First-principles data

crystal & symmetry & theory & result \\
\hline
ScMn6Si6 & P6/mmm, hexagonal & r2SCAN & density 5.35 g/cm^3; formation energy with respect to competing phases 2 meV/atom; cohesive energy E_c 4.38 eV/atom; density of states at the Fermi energy 0.21 per eV per atom \\
Ca2Pd4Ga3 & Cmce, orthorhombic & r2SCAN & density 7.36 g/cm^3; formation energy with respect to competing phases 5 meV/atom; cohesive energy E_c 4.03 eV/atom; density of states at the Fermi energy 0.38 per eV per atom \\
Ag7Mg(P2O7)4 & C2 & r2SCAN & density 4.52 g/cm^3; formation energy with respect to competing phases 14 meV/atom; cohesive energy E_c 4.63 eV/atom \\
Ti9In3O2 & C2/m, monoclinic & r2SCAN & density 6.12 g/cm^3; formation energy with respect to competing phases 38 meV/atom; cohesive energy E_c 4.90 eV/atom; density of states at the Fermi energy 0.45 per eV per atom \\
Pd8Pt7TaF48 & P-1, triclinic & r²SCAN0 & density 6.43 g/cm^3; formation energy with respect to competing phases 19 meV/atom \\
Sc4AsTe3 & Cmmm & r²SCAN+rVV10 & density 5.51 g/cm^3; formation energy with respect to competing phases 49 meV/atom; cohesive energy E_c 4.85 eV/atom; density of states at the Fermi energy 0.53 per eV per atom \\
Y3ZnSi2 & Pnma, orthorhombic & r2SCAN & density 4.73 g/cm^3; formation energy with respect to competing phases 16 meV/atom; cohesive energy E_c 4.59 eV/atom; density of states at the Fermi energy 0.44 per eV per atom \\
NaW2O6 & Fm-3m & r2SCAN & density 7.18 g/cm^3; formation energy with respect to competing phases 2 meV/atom; cohesive energy E_c 6.12 eV/atom; density of states at the Fermi energy 0.15 per eV per atom \\
CsGaS2-mC16 & - & r2SCAN & density 3.51 g/cm^3; formation energy with respect to competing phases 12 meV/atom; cohesive energy E_c 3.61 eV/atom \\
LaIr2Ga3 & P6/mmm, hexagonal & r2SCAN & density 11.22 g/cm^3; formation energy with respect to competing phases 149 meV/atom; cohesive energy E_c 5.08 eV/atom; density of states at the Fermi energy 0.62 per eV per atom \\
La3SnO6 & R-3, rhombohedral & r2SCAN & density 5.99 g/cm^3; formation energy with respect to competing phases 104 meV/atom; cohesive energy E_c 6.34 eV/atom \\
Pd12ZnBi3 & P4/mmm & r2SCAN & density 12.33 g/cm^3; formation energy with respect to competing phases 2 meV/atom; cohesive energy E_c 3.86 eV/atom; density of states at the Fermi energy 0.25 per eV per atom \\